Calculated properties

We ran MACE-MPA-0 (machine-learned potential) on a substitutional bromine impurity at the sulfur site (next to 6 Mg) in Cd₄Mg₂S₃Se₃ (space group P3̄m1, no. 164) (1 in 9) and found that its substitution energy E_sub is -0.09 eV. We ran PBE on a substitutional antimony impurity at the silicon site in WGeSi (space group I4mm, no. 107) (1 in 9) and found that its substitution energy E_sub is 2.08 eV. We ran PBE on a substitutional gallium impurity at the vanadium site in WVS₄ (space group P6̄m2, no. 187) (1 in 4) (remark: doubtful: it includes the strain energy of another functional's geometry) and found that its substitution energy E_sub is 3.66 eV. When a substitutional iridium impurity at the cobalt site in B2 CoSi (1 in 16) is calculated with rSCAN (remark: doubtful: it includes the strain energy of another functional's geometry), the substitution energy E_sub is 0.39 eV. When a substitutional silicon impurity at the gallium site in InGaAl₂N₄ (space group Pm, no. 6) (1 in 4) is calculated with SevenNet-l3i5+D3(BJ) (machine-learned potential), the substitution energy E_sub is -1.44 eV. We ran r²SCAN on Ga substituting for Al (next to 9 Al and 3 Mo) in NbMoAl10 (space group R-3) (1 in 40) and found that its substitution energy E_sub is 0.33 eV. We ran r²SCAN on a substitutional nitrogen impurity at the oxygen site in Sr₂MgReO₆ (space group Fm3̄m, no. 225) (1 in 24) (remark: doubtful: it includes the strain energy of another functional's geometry) and found that its substitution energy E_sub is 2.99 eV. When a substitutional sulfur impurity at the nitrogen site (site 3 of 3) in HfZrTiN₃ (space group C2, no. 5) (1 in 15) is calculated with r²SCAN, the substitution energy E_sub is 2.32 eV. When a substitutional vanadium impurity at the hafnium site (site 2 of 3) in Hf₃ZrS₇Se (space group P1, no. 1) (1 in 6) is calculated with PET-OMat-S (machine-learned potential) (remark: doubtful: it includes the strain energy of another functional's geometry), the substitution energy E_sub is 3.02 eV. We ran PBEsol on a substitutional germanium impurity at the antimony site in Al₃As₂Sb (space group I4̄m2, no. 119) (1 in 5) (remark: doubtful: it includes the strain energy of another functional's geometry) and found that its substitution energy E_sub is 0.82 eV. We ran PBE on a substitutional palladium impurity in hcp Pt (1 in 36) and found that its substitution energy E_sub is -0.05 eV. When a substitutional silicon impurity at the gallium site (site 2 of 3) in ordered In₀.₂₅Ga₀.₇₅Se (space group P3m1, no. 156) (1 in 12) is calculated with PBE+D3(BJ), the substitution energy E_sub is 1.64 eV. We ran r²SCAN on O substituting for N in a sheet of BN (1 in 16) and found that its substitution energy E_sub is 1.99 eV. When a substitutional gallium impurity at the silicon site (site 1 of 2) in HfZrSi₂O₈ (space group I4̄m2, no. 119) (1 in 6) is calculated with SCAN (remark: doubtful: it includes the strain energy of another functional's geometry), the substitution energy E_sub is 6.51 eV. When Pb substituting for Re in Ti2ReB2 (space group P4/mbm) (1 in 6) is calculated with MACE-MPA-0 (machine-learned potential), the substitution energy E_sub is 3.08 eV. We ran LDA on a substitutional phosphorus impurity at the sulfur site (site 3 of 4) in NbW₃S₈ (space group Pmm2, no. 25) (1 in 16) (remark: doubtful: it includes the strain energy of another functional's geometry) and found that its substitution energy E_sub is 2.11 eV.